C₁₀H₁₀Br₄I₂N₂O₂U (space group P1̄) by r²SCAN+rVV10 -> quadrupole coupling size (I) 1987 MHz, highest NQR line (I) 591 MHz
ordered Mg₀.₅Zn₀.₅Hf₂ (space group P4/mmm) by r²SCAN -> quadrupole coupling size (Zn) 2.72 MHz, highest NQR line (Zn) 0.815 MHz
LaCo₂Cu (space group R3m) by r²SCAN -> quadrupole coupling size (Cu) 32.8 MHz, highest NQR line (Cu) 16.4 MHz
PtInSb (space group P4/nmm) by r²SCAN -> quadrupole coupling size (Sb) 70.5 MHz, highest NQR line (Sb) 21.1 MHz
SrNiIO₆ (space group C2) by r²SCAN -> quadrupole coupling size (Ni) 33.7 MHz, highest NQR line (Ni) 16.9 MHz, field gradient Vzz (I) 3.74 ×10²¹ V/m², field gradient's asymmetry (I) 0.10, quadrupole coupling size (I) 62.2 MHz, highest NQR line (I) 18.6 MHz
CsFeAlH₆ (space group P312) by r²SCAN -> quadrupole coupling size (H) 0.061 MHz, highest NQR line (H) 0.059 MHz
Au₂InBi₂ (space group P6₃/mmc) by r²SCAN+rVV10 -> quadrupole coupling size (Bi) 109 MHz, highest NQR line (Bi) 18.2 MHz
NbPdS2 (space group P63/mmc) by r²SCAN -> quadrupole coupling size (S) 4.31 MHz, highest NQR line (S) 2.16 MHz
Co(IO3)2·4H2O (space group P21/c) by r²SCAN+rVV10 -> quadrupole coupling size (I) 919 MHz, highest NQR line (I) 275 MHz
NbVWMo3 (space group P21/m) by r²SCAN -> quadrupole coupling size (V) 0.708 MHz, highest NQR line (V) 0.150 MHz, field gradient Vzz (W) 1.71 ×10²¹ V/m², field gradient's asymmetry (W) 0.77
Ba₂CeMoO₆ (space group I4/m) by r²SCAN+U -> quadrupole coupling size (Mo) 5.04 MHz, highest NQR line (Mo) 1.51 MHz
C₂₀H₂₂Br₂N₂O₂ (space group P1̄) by r²SCAN+rVV10 -> quadrupole coupling size (N) 1.20 MHz, highest NQR line (N) 0.952 MHz, field gradient Vzz (Br) -3.75 ×10²¹ V/m², field gradient's asymmetry (Br) 0.25, quadrupole coupling size (Br) 28.0 MHz, highest NQR line (Br) 14.1 MHz
ZnGeTeO6 (space group P-31c) by r²SCAN -> quadrupole coupling size (O) 7.49 MHz, highest NQR line (O) 2.12 MHz
Bi₂MoO₆ (space group Pbca) by r²SCAN -> quadrupole coupling size (Mo) 7.92 MHz, highest NQR line (Mo) 2.25 MHz
Rb₂NaRhH₆ (space group P3̄m1) by r²SCAN -> quadrupole coupling size (Na) 8.84 MHz, highest NQR line (Na) 4.42 MHz, field gradient Vzz (Rh) 2.51 ×10²¹ V/m², field gradient's asymmetry (Rh) 0.00, field gradient Vzz (H) 0.97 ×10²¹ V/m², field gradient's asymmetry (H) 0.14
CrNiRh₂ (space group Pmmm) by r²SCAN -> quadrupole coupling size (Ni) 11.6 MHz, highest NQR line (Ni) 5.88 MHz, field gradient Vzz (Rh) 1.18 ×10²¹ V/m², field gradient's asymmetry (Rh) 0.29